Mg5Pd6Zn (Immm) was studied in r²SCAN, where its field gradient Vzz (Zn) equals -0.49 ×10²¹ V/m², its field gradient's asymmetry (Zn) equals 0.51, its quadrupole coupling size (Zn) equals 1.43 MHz and its highest NQR line (Zn) equals 0.411 MHz.
C14 Laves phase Li2Ca (P63/mmc) was studied in r²SCAN, where its field gradient Vzz (Ca) equals 0.08 ×10²¹ V/m², its field gradient's asymmetry (Ca) equals 0.00, its quadrupole coupling size (Ca) equals 0.076 MHz and its highest NQR line (Ca) equals 0.016 MHz.
Within r²SCAN, Ni₆TaW (Pmm2, No. 25) is found to have a field gradient Vzz (Ta) of 8.63 ×10²¹ V/m², a field gradient's asymmetry (Ta) of 0.16, a quadrupole coupling size (Ta) of 661 MHz, a highest NQR line (Ta) of 141 MHz, a field gradient Vzz (W) of 8.47 ×10²¹ V/m² and a field gradient's asymmetry (W) of 0.73.
HfInPd (P6̄2m, No. 189) was studied in r²SCAN, where its field gradient Vzz (Hf) equals 8.18 ×10²¹ V/m², its field gradient's asymmetry (Hf) equals 0.04, its quadrupole coupling size (Hf) equals 666 MHz, its highest NQR line (Hf) equals 143 MHz, its field gradient Vzz (In) equals 5.93 ×10²¹ V/m² and its field gradient's asymmetry (In) equals 0.65.
Ca₂Ga₃Ni₄Si (P4̄m2, No. 115) was studied in r²SCAN, where its field gradient Vzz (Ca) equals 0.65 ×10²¹ V/m², its field gradient's asymmetry (Ca) equals 0.27, its quadrupole coupling size (Ca) equals 0.642 MHz, its highest NQR line (Ca) equals 0.137 MHz, its field gradient Vzz (Si) equals -2.24 ×10²¹ V/m² and its field gradient's asymmetry (Si) equals 0.00.
Nd₂Tl (P6₃/mmc, No. 194) was studied in r²SCAN, where its field gradient Vzz (Tl) equals 2.94 ×10²¹ V/m² and its field gradient's asymmetry (Tl) equals 0.00.
Ba8Sr2In (P-1) was studied in r²SCAN, where its field gradient Vzz (Sr) equals 2.89 ×10²¹ V/m², its field gradient's asymmetry (Sr) equals 0.16, its quadrupole coupling size (Sr) equals 21.3 MHz, its highest NQR line (Sr) equals 3.55 MHz, its field gradient Vzz (In) equals -1.40 ×10²¹ V/m² and its field gradient's asymmetry (In) equals 0.38.
Within r²SCAN+rVV10, C₁₅H₁₅N₅O₃Zn (P1̄, No. 2) is found to have a field gradient Vzz (Zn) of -3.83 ×10²¹ V/m², a field gradient's asymmetry (Zn) of 0.21, a quadrupole coupling size (Zn) of 11.3 MHz and a highest NQR line (Zn) of 3.36 MHz.